formula & symmetry & system & method & remark & result \\
\hline
GaAs & - & (110)-oriented slab, ~10 Å thick & rev-vdW-DF2 & - & E_vac − E_VBM 5.08 eV \\
(0 0 1) C49 TiSi₂ surface & - & d_slab = 5.4 Å & PBE & - & γ_surf 1.70 J/m^2 \\
(1 1 0) LaSO surface & Cmce, orthorhombic & d_slab = 8.0 Å & revTPSS & - & E_vac − E_VBM 3.62 eV \\
NbZrC₂ & R3̄m, rhombohedral & neutral Nb vacancy, 28-atom supercell, elemental reference states & PET-MAD-S 1.6 (machine-learned potential) & - & formation energy E_f 6.65 eV \\
ilmenite-type SnZnO₃ & - & - & rigid-ion Morse (force field) & - & atomic volume 11.2 Å3/atom \\
graphite (C) & P6₃/mmc, hexagonal & neutral single vacancy (site 2 of 2), +3% biaxial (0001) strain, 48-atom supercell, elemental reference states & rVV10 & doubtful: the cell's symmetry or starting geometry may have kept it from a lower structure & formation energy E_f 7.75 eV \\
(0 1 0) Al₂Ba₃Si₂ surface & Immm, orthorhombic & d_slab = 10.0 Å & PBEsol & - & WF 2.70 eV \\
Zr2SnSiO8 & P-1 & - & rigid-ion Morse (force field) & - & atomic volume 11.4 Å3/atom \\
(112̄0) Li₄PCl surface & R3̄m, rhombohedral & d_slab = 10.5 Å & PBEsol & - & average nearest-neighbor distance 2.400 Å; film thickness (nucleus to nucleus) 8.525 Å; smallest interatomic separation 2.345 Å \\
Ni₃CoSi₈ & Pmmm, orthorhombic & neutral B interstitial, 24-atom supercell, elemental reference states & MACE-MPA-0 (machine-learned potential) & - & formation energy E_f 3.02 eV \\
(1 0 0) SnZrSr₂O₆ surface & P4/mbm, tetragonal & d_slab = 8.7 Å & PET-OMat-S (machine-learned potential) & - & γ_surf 1.01 J/m^2 \\
ZnO & F-43m & N substituting for O, 6.25% N & SCAN & - & total spin moment per cell 0.985 μB; largest atomic spin magnetic moment 0.159 μB \\
Sb₃GaSe₂Te₄ & Cm, monoclinic & 2D sheet, 2 monolayers & PBEsol & doubtful & electron affinity χ 4.52 eV \\
ordered Si₀.₇₅Ge₀.₂₅O₂ & Cmmm, orthorhombic & neutral O vacancy (site 2 of 3), 24-atom supercell, elemental reference states & SevenNet-l3i5 (machine-learned potential) & - & formation energy E_f 4.36 eV \\
(112̄0) GaTlPAs surface & P3m1, trigonal & d_slab = 6.1 Å & PBEsol & - & electron affinity χ 4.74 eV \\
ordered GeSe₁.₅S₀.₅ & P1, triclinic & - & LDA & - & m_h* (harmonic average over directions) 2.649 m₀ \\
ordered AlAs₀.₇₅P₀.₂₅ & P4̄3m, cubic & - & rev-vdW-DF2 & - & enthalpy of mixing ΔH_mix from the F4̄3m end members AlAs and AlP 6.163 meV atom⁻¹ \\
Bi2As4Se2Te7 & - & sheet & PBE & - & computed E_g 0.63 eV \\
ordered Bi₂S₁.₅Te₁.₅ & P1, triclinic & neutral Te vacancy (next to 6 Bi), 30-atom supercell, elemental reference states & PBE+D3(BJ) & - & formation energy E_f 1.56 eV \\
MgSn2O3 & P21/m & (010) surface, 6.0 Å film & HSE06@PBE & - & computed E_g^dir 2.656 eV \\
(112̄0) Ge₃C surface & P6₃mc, hexagonal & d_slab = 9.1 Å & PET-OMAD-S (machine-learned potential) & - & γ_surf 0.64 J/m^2 \\
(1 0 0) GeSi₂C₂Sn surface & I4̄m2, tetragonal & d_slab = 7.0 Å & r2SCAN & doubtful: it includes the strain energy of another functional's geometry & γ_surf 1.42 J/m^2 \\
AlRu₂Mo & Fm3̄m, cubic & Re-on-Mo substitution, 1/8 substitution & PBEsol & - & unit-cell parameter a 6.053 Å; average distance from the impurity site to the 8 nearest atoms 2.619 Å; change in average atomic volume -0.099 % \\
(112̄0) GaAgSeTe surface & P3m1, trigonal & d_slab = 9.6 Å & PET-OMat-S (machine-learned potential) & - & γ_surf -0.37 J/m^2 \\
(1 0 0) NbTiGe₂ surface & Cmmm, orthorhombic & d_slab = 7.2 Å & PBEsol & - & γ_surf 1.97 J/m^2 \\
ZnCuO₂ & P3m1, trigonal & neutral Zn vacancy, 36-atom simulation cell & PBEsol & - & average outward breathing displacement of the defect's nearest neighbours 0.210 Å; greatest distance moved by any host atom 0.398 Å \\
InBiSe₃ & R3m, rhombohedral & - & revPBE+D3(BJ) & - & computed E_g^dir 0.871 eV \\
(1 0 0) CoZrH₃ surface & Cmcm, orthorhombic & d_slab = 5.3 Å & LDA & doubtful & WF 3.79 eV \\
4H-SiC & P63mc & (10-10) surface, 10.7 Å film, hydrogen-capped & PBEsol & - & slab thickness between the outermost non-H nuclei 9.743 Å; d_min (non-H atoms only) 1.874 Å \\
BN & P3m1, trigonal & Si-on-B substitution (site 1 of 2), doped at 1 in 18, biaxially strained by +1% in the (0001) plane & rev-vdW-DF2 & - & unit-cell parameter a 2.536 Å; cell length c 6.787 Å; average distance from the impurity site to the 3 nearest atoms 1.705 Å; change in average atomic volume 4.764 % \\
(1 1 0) zinc blende AlP surface & F4̄3m, cubic & d_slab = 9.7 Å & HSE06@PBE & - & E_vac − E_VBM 6.20 eV \\
NiCoSi₄ & Pmmn, orthorhombic & neutral Si on the Ni site, 24-atom supercell, elemental reference states & rSCAN & doubtful: it includes the strain energy of another functional's geometry & formation energy E_f 3.55 eV \\